First-principles data

Compound & Space group & Case & Functional & Remark & Average electron effective mass [m_e] \\
\hline
Ge4N4OS & Cm, #8 & (001)-plane biaxial strain: -2% & LDA & - & 0.30 \\
zirconium chloride & P2/c, #13 & - & GLLB-SC & - & 2.96 \\
Sr2OF2 & Cmmm, #65 & - & r²SCAN & - & 0.56 \\
InBN2 & P3m1, #156 & - & LAK & - & 0.22 \\
LiNaP2Se4 & Cm, #8 & cell parameters taken from NaLiAs2Se4 & PBEsol+D3 & - & 0.10 \\
scandium indium aluminum nitride ScInAl2N4 & P3m1, #156 & - & PBE & - & 0.28 \\
Al2PAs & R3m & - & PBE+D4 & - & 0.33 \\
Na2SrSnO4 & P-6m2 & - & PBE & - & 0.44 \\
CSi2O6 & C2, #5 & - & PBE & - & 0.53 \\
scandium copper indium oxide ScCu2InO4 & C2/m, #12 & - & PBEsol & - & 0.50 \\
SnSi5C4Ge2 & R3, #146 & - & LDA & - & 0.36 \\
CTiO4 & F-43m, #216 & - & WC & - & 2.54 \\
Ge3Si3N8 & Pm, #6 & - & LDA & - & 0.39 \\
InGa3N4 & Pm & - & LDA & - & 0.10 \\
scandium indium aluminum nitride Sc2InAlN4 & Cm, #8 & at 10 gigapascals & r²SCAN+D3(BJ) & - & 0.53 \\
indium chromium bromide InCrBr3 & P2_1/c, #14 & (001)-plane biaxial strain: -0.5% & rev-vdW-DF2 & doubtful: the gap is so narrow that the bands may be inverted & 1.10 \\